DFT results

With PBEsol on HSE06 geometries, we obtain for interstitial iron (Feᵢ) in elemental silicon (charge 0, spin 1, about Td symmetry, nucleus: Si with 4 Si at 2.35 to 2.38 Å and 1 Fe at 2.74 Å, 2.74 Å from the atom with the most spin, mean of 6 alike) (remark: the isotropic part lacks core polarization) a ²⁹Si isotropic hyperfine coupling constant of -6.29 MHz and an axial spin-dipolar term b of the ²⁹Si A-tensor (A∥ = a_iso + 2b) of 0.73 MHz.

Calculations on the oxygen-oxygen pair (O_C–O_C) in 4H-carborundum (4H polytype, charge -1, spin 1/2, on the hexagonal site of C and the hexagonal site of C, about C1 symmetry, nucleus: Si with 3 C at 1.90 to 1.95 Å, 2.98 Å from the atom with the most spin) with HSE06 (remark: the isotropic part lacks core polarization) yield a ²⁹Si isotropic hyperfine coupling constant of -156 MHz and an axial spin-dipolar term b of the ²⁹Si A-tensor (A∥ = a_iso + 2b) of -12.7 MHz.

With HSE06, we obtain for Re on Si's site in alpha-quartz SiO2 (P3221) (charge -1, spin 2, about C2 symmetry, nucleus: Si with 4 O at 1.58 to 1.63 Å, 3.18 Å from the atom with the most spin, mean of 2 alike) (remark: the ground state is unsure; the isotropic part lacks core polarization) a ²⁹Si isotropic hyperfine coupling constant of -6.32 MHz and an axial spin-dipolar term b of the ²⁹Si A-tensor (A∥ = a_iso + 2b) of -0.71 MHz.

With DD-PBE0 on HSE06 geometries, we obtain for the aluminum-carbon pair (Al_Si–C_Si) in beta-trisilicon tetranitride (charge 0, spin 1/2, about C1 symmetry, nucleus: Si with 4 N at 1.72 to 1.74 Å, 1.72 Å from the atom with the most spin, the lower in isotropic coupling's size of 2 such) (remark: the isotropic part lacks core polarization) a ²⁹Si isotropic hyperfine coupling constant of 29.7 MHz and an axial spin-dipolar term b of the ²⁹Si A-tensor (A∥ = a_iso + 2b) of -0.77 MHz.